First-principles data

- OH-terminated amorphous HfO2 (6.7 OH nm⁻²), surface Hf atom (bonded to 6 O, and to 2 O of the adsorbate; 3.1 Å below the adsorbate-free surface's top heavy atom) beside reacted tBuCOOH (split into C5H9O2 (on Hf) and H (on O)), coverage 0.84 per nm²: r2SCAN ΔSCF on r2SCAN+rVV10 geometries (remark: its lab check passed, but had no case like this; one small patch, and a learned potential made the glass; its calibration, in a metal, may not carry over; other products may be lower; less sure for a transition metal in a compound) binding energy Eb of the hafnium 4f7/2 level with respect to the vacuum level of the surface without adsorbates (calibrated to one measured line) 20.94 eV
- monoclinic gallium sesquioxide, W substitutional on Ga (W(Ga)), octahedral Ga site, charge +3: r2SCAN d_W–O (2 nearest O) 1.85 angstrom, harmonic tungsten–oxygen stretch constant for the 2 closest oxygen atoms 19.2 eV/Å², W–O distance (3rd nearest O atom) 1.92 angstrom, W–O stretching force constant for the 3rd nearest O atom 11.2 eV/Å², distance between W and its 4th closest O neighbour 1.94 angstrom, W–O stretching force constant for the 4th nearest O atom 10.2 eV/Å²
- bare (0001) face of ruthenium, reaction Ru(tmm)(CO)3 → Ru(tmm)(CO)2* + CO* (Ru(tmm)(CO)3 = tricarbonyl(trimethylenemethane)ruthenium) at a full inhibitor layer of 3-hexyne (bound by hexyne → C6H9* + ½ H2; 3.2 per nm²), 1.57 nm² cell, gas at 10 Pa: transition-state theory on rev-vdW-DF2//r2SCAN+rVV10 (remark: not checked against measurements; with estimated vibrations) log10 of the first-order rate constant for reaction of the adsorbed species, in s⁻¹, at 250 °C -6.3
- rutile germanium(IV) oxide, Mg interstitial defect (Mg(i)), with the pure elements as reservoirs: rev-vdW-DF2 with HSE06 band edges (remark: a lower state may be missing; not checked against measurements) formation energy with the Fermi level at midgap -1.44 eV, stable charge state q at midgap EF 2 e